At the G0W0 with the Bethe-Salpeter equation (from r²SCAN) level, La4SbO4I (C2/m, #12) (remark: estimated for the indirect exciton, with the direct one at 1.03 eV) shows a calculated optical gap by G0W0 and the Bethe-Salpeter equation of 0.92 eV.
According to r²SCAN, Be4SiO3N2 (Cmc2_1, #36) has an energy of formation of -2.32 eV/atom.
According to r²SCAN+rVV10, Rh2RuTe6 (Pnnm, #58) has an energy of formation of -0.41 eV/atom.
At the r²SCAN+U level, Li2CuVO4 (Pna2_1, #33) shows an energy of formation of -2.10 eV/atom.
According to r²SCAN+U+rVV10, Fe9(OH)27·5H2O (P1, #1) has a bulk modulus of 66 GPa.
At the r²SCAN+rVV10 level, Er2TiS5 (C2/c, #15) shows a volume of 19.8 Å³/atom.
At the r²SCAN+rVV10 level, CrSI (Pmmn, #59) shows a density of 4.56 g/cm³, an energy above competing phases of 11 meV/atom and a cohesive energy of 3.62 eV/atom.
According to r²SCAN, Cu4VSe4 (P-43m, #215) has an energy of formation of -0.39 eV/atom.